TS for the homogeneous vapor-phase exchange of ligands that converts MoO$_2$Br$_2$ and In(CH$_3$)$_3$ into MoO$_2$(CH$_3$)Br and In(CH$_3$)$_2$Br, singlet PES
functional: ωB97X-D3(BJ)
length of the forming In–Br bond: 4.08 Å
BO_Mayer(In–Br) of the forming bond: 0.00